Computed values

crystal; space group; theory; remark; result
Ru2Sb; Fm-3m; r2SCAN+rVV10; -; formation energy per atom 0.42 eV atom⁻¹
FeLi2OSe; I4/mmm; r²SCAN; -; "calculated density 4.34 g/cm3; E_coh 4.04 eV atom⁻¹"
titanium diantimonide; I4/mcm; the RPA on formation and cohesion (on PBEsol's orbitals); from hcp Ti; RPA formation energy -0.48 eV atom⁻¹
Ru2MnCeSi2; Cmmm; r²SCAN; -; "calculated density 7.71 g/cm3; formation energy with respect to competing phases 133 meV/atom; E_coh 5.51 eV atom⁻¹; total DOS at the Fermi energy 0.61 per eV per atom"